DFT results

[r2SCAN meta-GGA] (001)-oriented Sc5SiSe5 surface (space group C2/m, #12), terminated by a half layer of Se, with ScSe beneath: electron work function = 4.39 eV
[r2SCAN meta-GGA] Y2Ru2Si2C (space group C2/m), (100) surface, ending in Y over Si: electron work function = 2.69 eV
[r2SCAN meta-GGA] BaSn5 (space group P6/mmm), (10-10) surface, ending in 2 Sn over 2 Sn: electron work function = 4.22 eV
[r2SCAN meta-GGA] (10-11)-oriented C40 chromium disilicide surface, Si-terminated, with CrSi beneath: electron work function = 4.77 eV; vs lab value: CrSi2 (C40, P6222): work function 3.9 eV